* α-aluminum(III) oxide (R-3c, #167), Ni at an interstitial site (Niᵢ), net spin 0 μB at charge 0 and 1 μB at charge -1: HSE06 hybrid DFT (remark: one charge is never the lowest (negative U); from an extrapolated curve; such values missed their lab check) Franck–Condon relaxation energy in charge state -1 after a vertical transition from charge state 0 1.51 eV, Huang–Rhys factor in charge state -1, starting from the geometry of charge state 0 35
* diamond cubic Si (Fd-3m), As on Si's site next to Sb on Si's site, net spin 1 μB at charge +1 and 0 μB at charge 0: DD-r2SCAN (remark: it has rearranged away from the named sites; the pair isn't bound at some charges; from an extrapolated curve; such values missed their lab check) Franck–Condon relaxation energy in charge state 0 after a vertical transition from charge state +1 0.25 eV
* monoclinic HfO2 (P21/c), S on O's site next to interstitial H, on the O site with 3 Hf neighbours at a mean 2.08 Å, net spin 0 μB at charge +1 and 1 μB at charge 0: r2SCAN meta-GGA (remark: one charge is never the lowest (negative U); such values missed their lab check) Franck–Condon relaxation energy in charge state +1 after a vertical transition from charge state 0 0.77 eV, Huang–Rhys factor in charge state +1, starting from the geometry of charge state 0 19, effective vibrational energy ħΩ of the charge +1 state along the +1/0 configuration coordinate 31 meV, effective vibrational energy ħΩ of the charge 0 state along the +1/0 configuration coordinate 21 meV
* 4H-carborundum, vacancy–F complex (V_Si–Fᵢ), on the quasi-cubic site of Si, net spin 1 μB at charge -2 and 0 μB at charge -3: DD-r2SCAN (remark: such values missed their lab check) Franck–Condon relaxation energy in charge state -2 after a vertical transition from charge state -3 0.44 eV, Huang–Rhys factor in charge state -2, starting from the geometry of charge state -3 8.4, effective vibrational energy ħΩ of the charge -2 state along the -2/-3 configuration coordinate 46 meV, Franck–Condon relaxation energy in charge state -3 after a vertical transition from charge state -2 0.47 eV, Huang–Rhys factor in charge state -3, starting from the geometry of charge state -2 8.9, effective vibrational energy ħΩ of the charge -3 state along the -2/-3 configuration coordinate 47 meV
* aluminium nitride, Hf–vacancy complex (Hf_Al–V_N), net spin 1 μB at charge +1 and 2 μB at charge 0: HISS (remark: such values missed their lab check) Franck–Condon relaxation energy in charge state +1 after a vertical transition from charge state 0 0.79 eV, Huang–Rhys factor in charge state +1, starting from the geometry of charge state 0 14, effective vibrational energy ħΩ of the charge +1 state along the +1/0 configuration coordinate 46 meV, Franck–Condon relaxation energy in charge state 0 after a vertical transition from charge state +1 0.78 eV, Huang–Rhys factor in charge state 0, starting from the geometry of charge state +1 14, effective vibrational energy ħΩ of the charge 0 state along the +1/0 configuration coordinate 47 meV
* HfZrO4 (Pc), Ta on Hf's site next to interstitial H, net spin 0 μB at charge +2 and 1 μB at charge +1: DD-r2SCAN (remark: one charge is never the lowest (negative U); the pair isn't bound at some charges; such values missed their lab check) Franck–Condon relaxation energy in charge state +2 after a vertical transition from charge state +1 1.00 eV, Huang–Rhys factor in charge state +2, starting from the geometry of charge state +1 18, effective vibrational energy ħΩ of the charge +2 state along the +2/+1 configuration coordinate 47 meV, Franck–Condon relaxation energy in charge state +1 after a vertical transition from charge state +2 0.93 eV, Huang–Rhys factor in charge state +1, starting from the geometry of charge state +2 18, effective vibrational energy ħΩ of the charge +1 state along the +2/+1 configuration coordinate 45 meV
* monoclinic zirconium(IV) oxide, Be-on-Zr substitution (Be_Zr), net spin 0 μB at charge 0 and 1 μB at charge -1, in a metastable form at charge -1: HISS (remark: it has rearranged away from the named sites; the same atoms are lower as another defect; a lower electronic state was found; one charge is never the lowest (negative U); such values missed their lab check) Franck–Condon relaxation energy in charge state 0 after a vertical transition from charge state -1 3.84 eV
* disilicon dinitride oxide (Cmc2₁, #36), Ge-on-Si substitution (Ge_Si), net spin 0 μB at charge 0 and 1 μB at charge -1: DD-r2SCAN (remark: one charge is never the lowest (negative U); such values missed their lab check) Franck–Condon relaxation energy in charge state 0 after a vertical transition from charge state -1 2.45 eV, Huang–Rhys factor in charge state 0, starting from the geometry of charge state -1 63, effective vibrational energy ħΩ of the charge 0 state along the 0/-1 configuration coordinate 36 meV, effective vibrational energy ħΩ of the charge -1 state along the 0/-1 configuration coordinate 39 meV, emission linewidth at 0 K for hole capture by the -1 charge state 0.75 eV
* cassiterite (tin(IV) oxide), Sc-on-Sn substitution (Sc_Sn), net spin 2 μB at charge +1 and 1 μB at charge 0: HSE06 hybrid DFT (remark: from an extrapolated curve; such values missed their lab check) Franck–Condon relaxation energy in charge state +1 after a vertical transition from charge state 0 1.12 eV, Huang–Rhys factor in charge state +1, starting from the geometry of charge state 0 35
* alpha-quartz SiO2 (P3221), Zr on Si's site next to interstitial Li, net spin 1 μB at charge 0 and 0 μB at charge -1: HSE06 hybrid DFT (remark: a lower electronic state was found; such values missed their lab check) Franck–Condon relaxation energy in charge state 0 after a vertical transition from charge state -1 3.59 eV, Franck–Condon relaxation energy in charge state -1 after a vertical transition from charge state 0 2.48 eV
* A-type lanthanum sesquioxide, C-on-La substitution (C_La), net spin 1 μB at charge -2 and 2 μB at charge -3, in a metastable form at charge -2: HISS (remark: one charge is never the lowest (negative U); the same atoms are lower as another defect; such values missed their lab check) Franck–Condon relaxation energy in charge state -2 after a vertical transition from charge state -3 1.40 eV, Franck–Condon relaxation energy in charge state -3 after a vertical transition from charge state -2 1.31 eV
* wurtzite GaN (P63mc), Zn on Ga's site next to a vacancy of Ga, net spin 1 μB at charge +1 and 0 μB at charge 0: HSE06 hybrid DFT (remark: the same atoms are lower as another defect; such values missed their lab check) Franck–Condon relaxation energy in charge state +1 after a vertical transition from charge state 0 0.54 eV, Huang–Rhys factor in charge state +1, starting from the geometry of charge state 0 13, effective vibrational energy ħΩ of the charge +1 state along the +1/0 configuration coordinate 34 meV, Franck–Condon relaxation energy in charge state 0 after a vertical transition from charge state +1 0.68 eV, Huang–Rhys factor in charge state 0, starting from the geometry of charge state +1 16, effective vibrational energy ħΩ of the charge 0 state along the +1/0 configuration coordinate 37 meV
* zinc monoxide, Mg–vacancy complex (Mg_Zn–V_O), net spin 0 μB at charge +2 and 1 μB at charge +1: HSE06 hybrid DFT (remark: one charge is never the lowest (negative U); the pair isn't bound at some charges; such values missed their lab check) Franck–Condon relaxation energy in charge state +2 after a vertical transition from charge state +1 1.35 eV, Huang–Rhys factor in charge state +2, starting from the geometry of charge state +1 67, effective vibrational energy ħΩ of the charge +2 state along the +2/+1 configuration coordinate 18 meV, effective vibrational energy ħΩ of the charge +1 state along the +2/+1 configuration coordinate 16 meV, emission linewidth at 0 K for hole capture by the +1 charge state 0.42 eV
* CuAu-I ordered InGaAs2 (P-4m2), Ru on Ga's site, net spin 0 μB at charge +1 and 1 μB at charge 0: HSE06 hybrid DFT (remark: such values missed their lab check) Franck–Condon relaxation energy in charge state +1 after a vertical transition from charge state 0 0.20 eV, Huang–Rhys factor in charge state +1, starting from the geometry of charge state 0 16, effective vibrational energy ħΩ of the charge +1 state along the +1/0 configuration coordinate 12 meV, Franck–Condon relaxation energy in charge state 0 after a vertical transition from charge state +1 0.19 eV, Huang–Rhys factor in charge state 0, starting from the geometry of charge state +1 15, effective vibrational energy ħΩ of the charge 0 state along the +1/0 configuration coordinate 12 meV
* bixbyite diindium trioxide (Ia-3, #206), Mo–vacancy complex (Mo_In–V_In), on the In site with 6 O neighbours at a mean 2.18 Å and the In site with 6 O neighbours at a mean 2.19 Å, net spin 1 μB at charge +1 and 0 μB at charge 0: HSE06 hybrid DFT (remark: one charge is never the lowest (negative U); such values missed their lab check) Franck–Condon relaxation energy in charge state +1 after a vertical transition from charge state 0 0.94 eV, Huang–Rhys factor in charge state +1, starting from the geometry of charge state 0 29, effective vibrational energy ħΩ of the charge +1 state along the +1/0 configuration coordinate 27 meV, Franck–Condon relaxation energy in charge state 0 after a vertical transition from charge state +1 1.15 eV, Huang–Rhys factor in charge state 0, starting from the geometry of charge state +1 32, effective vibrational energy ħΩ of the charge 0 state along the +1/0 configuration coordinate 32 meV
* beta-gallium sesquioxide, Ti–vacancy complex (Ti_Ga–V_O), on the Ga site with 6 O neighbours at a mean 2.00 Å and the O site with 4 Ga neighbours at a mean 2.01 Å, net spin 1 μB at charge +2 and 0 μB at charge +1, in a metastable form at charge +1: r2SCAN meta-GGA (remark: one charge is never the lowest (negative U); it has rearranged away from the named sites; the pair isn't bound at some charges; from an extrapolated curve; such values missed their lab check) Franck–Condon relaxation energy in charge state +1 after a vertical transition from charge state +2 2.65 eV
* indium gallium zinc oxide (P2/m, #10), Ga–W complex (Ga_Zn–W_In), with its cations ordered, on the In site with 6 O neighbours at a mean 2.19 Å, net spin 1 μB at charge +3 and 2 μB at charge +2: HSE06 hybrid DFT (remark: the pair isn't bound at some charges; from an extrapolated curve; such values missed their lab check) Franck–Condon relaxation energy in charge state +2 after a vertical transition from charge state +3 0.94 eV, Huang–Rhys factor in charge state +2, starting from the geometry of charge state +3 21
* β-trisilicon tetranitride (P6₃/m, #176), Al–C complex (Al_Si–C_Si), net spin 0 μB at charge -1 and 1 μB at charge -2: HISS (remark: the pair isn't bound at some charges; such values missed their lab check) Franck–Condon relaxation energy in charge state -1 after a vertical transition from charge state -2 1.35 eV, Huang–Rhys factor in charge state -1, starting from the geometry of charge state -2 18, effective vibrational energy ħΩ of the charge -1 state along the -1/-2 configuration coordinate 70 meV, effective vibrational energy ħΩ of the charge -2 state along the -1/-2 configuration coordinate 42 meV, emission linewidth at 0 K for hole capture by the -2 charge state 0.44 eV
* C (Fd-3m), Pd on C's site, net spin 3 μB at charge -1 and 2 μB at charge -2: DD-r2SCAN (remark: such values missed their lab check) Franck–Condon relaxation energy in charge state -1 after a vertical transition from charge state -2 0.17 eV, Huang–Rhys factor in charge state -1, starting from the geometry of charge state -2 4.7, effective vibrational energy ħΩ of the charge -1 state along the -1/-2 configuration coordinate 36 meV, Franck–Condon relaxation energy in charge state -2 after a vertical transition from charge state -1 0.18 eV, Huang–Rhys factor in charge state -2, starting from the geometry of charge state -1 4.7, effective vibrational energy ħΩ of the charge -2 state along the -1/-2 configuration coordinate 37 meV
* anatase titanium(IV) oxide, N-on-O substitution (N_O), net spin 1 μB at charge +2 and 0 μB at charge +1, in a metastable form at charge +1: r2SCAN meta-GGA (remark: one charge is never the lowest (negative U); it has rearranged away from the named sites; a lower electronic state was found; such values missed their lab check) Franck–Condon relaxation energy in charge state +2 after a vertical transition from charge state +1 1.20 eV, Franck–Condon relaxation energy in charge state +1 after a vertical transition from charge state +2 1.04 eV